First-principles data

Formula, Symmetry, Method, Result, observed
MnFe7 (111), Im-3m, r2SCAN, surface formation energy 2.5 J/m², -
NaBaAs3O9·3H2O, P-1, r2SCAN0, computed energy gap 7.0 eV, -
FeGe, P4/mmm, the RPA on formation and cohesion (on r2SCAN's orbitals), RPA atomization energy per atom 3.91 eV/atom; RPA formation energy 0.132 eV/atom, -
BaB6, Pm-3m, r2SCAN, density 4.32 g/cm³; formation energy ΔEcp relative to the most competing phases -503 meV/atom; atomisation energy per atom 6.10 eV/atom; DOS at the Fermi level 0.01 per eV per atom, density = 4.32 g/cm³